Simulation summary

compound & space group & system & observed & functional & remark & result \\
\hline
Mg3Cu3As4 & P-43m & +3% biaxial strain parallel to (001) & - & PET-OMat-S (machine-learned potential) & - & energy relative to the unstrained structure 8.420 meV/atom; avg. in-plane stress (+ = tension) 2.262 GPa \\
B32 LiIn & - & - & - & DFT-LDA & - & minimum optical phonon frequency ω_min at the Γ point (imaginary modes negative) 140.4 1/cm \\
Mn3AlC & Pm-3m & at 10 GPa & Mn3AlC (perovskite type, Pm-3m) at ambient pressure: ordered moment 1.25 μB (for Mn) & r2SCAN meta-GGA & - & mean density of states in a window of roughly ±0.2 eV centred on EF 0.603 states/eV per atom; electron spin polarization in an energy window around EF -31.91 %; maximum local spin moment 3.018 μB \\
Li2BiSbS6 & R-3 & - & - & PET-OMat-S (machine-learned potential) & - & isotropic shear modulus μ (Hill approximation) 8.82 GPa; Young's modulus E in the Hill approximation 23.31 GPa; elastic constant C11 36.87 GPa; elastic constant C12 19.19 GPa; elastic constant C13 13.25 GPa; elastic constant C33 32.33 GPa \\
YAl3B2N6 & P3m1 & - & - & DFT (PBE) & - & formation energy per atom -0.8 eV atom⁻¹ \\
TiLi2Al & Fm-3m & - & - & DFT (PBE) & without LO-TO splitting & maximum zone-center phonon frequency (no LO-TO splitting) 461 1/cm \\
TiAl3-type Pd3In & - & initially I4/mmm, polymorph 2 & - & DFT (PBEsol) & - & formation energy per atom -0.5 eV atom⁻¹ \\
CaMgRb2F6 & Fm-3m & -0.5% [001] uniaxial strain & - & DFT (PBE) & - & mass density 3.634 g/cm³; mean nearest-neighbor separation 2.260 angstrom; shortest F–neighbor distance in the first coordination shell 2.028 angstrom; longest F–neighbour distance in the first coordination sphere 2.273 angstrom; mean lateral strain ε_lat 0.116 % \\
TiMo2Se6 & - & sheet, constrained to the TiMo2S6 lattice & - & DFT (PBEsol) & - & mean nearest-neighbor separation 2.483 angstrom; vertical distance between the top and bottom atoms 3.640 angstrom; ⟨dNN⟩ (Se site, 3-fold coordination) 2.518 angstrom \\
NbSSe & R3m & - & - & PBE+D3(BJ) & - & formation energy per atom -1.0 eV atom⁻¹ \\
phosgenite-type Pb2CO3Br2 & - & under 7.5 GPa pressure & - & DFT (PBEsol) & - & electron effective mass m* 0.51 m₀ \\
Hf3Co3GeSi2 & P-62m & constrained to the Ti3Co3GeSi2 lattice & - & DFT (PBE) & - & mean nearest-neighbor separation 2.432 angstrom; ⟨dNN⟩ (Hf site, 7-fold coordination) 2.638 angstrom \\